| formula | case | theory | remark | result |
|---|---|---|---|---|
| fully passivated Si(100)-2×1 with one NH$_2$ on each dimer atom along one side of the row and one H on each along the other | band of the wag of NH2 bonded to Si (mixed with the Si-N stretch of NH2 bonded to Si; 4 modes per cell), 1.2 nm² cell | rev-vdW-DF2 | not checked against measurements | integrated IR absorption intensity per cell, polarised along the surface normal 200 km/mol |
| amorphous SiO2 with 4.1 OH per nm² | band of the Si-O stretch of O bonded to Hf and Si (mixed with the Si-O stretch of OH bonded to Si; motion of the slab's own bonds; one mode per cell) at the reacting site before the step O-H* + O-Hf(C5H5)(NMe2)2* → (O)2Hf(C5H5)(NMe2)* + HNMe2 (earlier: HfCp(NMe2)3 binds at O-H and loses NMe2 as HNMe2), 1.5 nm² cell | PBEsol | not checked against measurements; one small patch, and a learned potential made the glass; rough, from few k-points | integrated IR absorption intensity per cell, summed over both in-plane polarisations 280 km/mol |